1. intermetallic Au10Zn2Bi (P-1, triclinic), Ga_Zn defect (site 1 of 2), 1 in 4: mBEEF (remark: doubtful: it includes the strain energy of another functional's geometry) ΔE_sub -0.04 eV